Computed values

[DFT-LDA] Pt1 Se1 Te1 (C2/m): cell volume per atom = 22.0 Å³/atom
[r²SCAN] Ta2NbAsB2 (Amm2): cell volume per atom = 14.4 Å³/atom